compound	system	functional	remark	filled Kohn-Sham defect level relative to the conduction band minimum (charge 0) [eV]
an O vacancy in amorphous In-Mg oxide (In:Mg = 5:1)	mean over sites	DD-PBE0	a learned potential made the glass; leaves out levels buried in the valence band, so may be too shallow; some of its traps are shallow in r2SCAN, and may ionise in a larger cell	-1.33